First-principles data

formula; space group; case; theory; direction-averaged κ_L for 50 nm grains at 300 K from the phonon BTE with an MLIP [W m-1 K-1]
AlInHgSiAs4; I-4, tetragonal; temperature: 300, grain: 50; Boltzmann equation in PET-MAD, on a structure that the potential relaxed and DFT didn't; 2.09
Zn2CaP2; P-3m1, trigonal; temperature: 300, grain: 50; Boltzmann equation in PET-MAD, on a structure that the potential relaxed and DFT didn't; 3.55
Os2CaO6; P-31m, trigonal; temperature: 300, grain: 50; Boltzmann equation in PET-MAD, on a structure that the potential relaxed and DFT didn't; 4.52
Cd2Cu3SbO6; P63/mcm, hexagonal; temperature: 300, grain: 50; Boltzmann equation in PET-MAD, on a structure that the potential relaxed and DFT didn't; 3.18
Ga3AgAs2Se2; P-4m2, tetragonal; temperature: 300, grain: 50; Boltzmann equation in PET-MAD, on a structure that the potential relaxed and DFT didn't; 1.82
NiRbIO6; P312, trigonal; temperature: 300, grain: 50; Boltzmann equation in PET-MAD, on a structure that the potential relaxed and DFT didn't; 5.13
Cu3Pt2O5; P42/m; temperature: 300, grain: 50; Boltzmann equation in PET-OMat, on a structure that the potential relaxed and DFT didn't; 6.28
ThCu6O8; Fm-3m, cubic; temperature: 300, grain: 50; Boltzmann equation in PET-OMat, on a structure that the potential relaxed and DFT didn't; 4.06